Computed values

post-reaction complex of the ligand exchange NiCl2 + Ga(CH3)3 → Ni(CH3)Cl + Ga(CH3)2Cl in the gas phase, 2S+1 = 3 by ωB97X-D3(BJ) => Ga-Cl distance (bond that the reaction forms) 2.38 Å, Ga-Cl Mayer bond order (bond that the reaction forms) 0.49